Computed values

r2SCAN+rVV10 run on α-AlF3(01-12) with one added AlF3 unit, reaction Al(CH3)* + F* + Al(CH3)3(g) → Al(CH3)2* + AlF(CH3)2(g) at the added Al atom (originally bonded to 5 F), 1.92 nm² cell (remark: not checked against measurements) finished: reaction energy of the ligand's uptake = 0.34 eV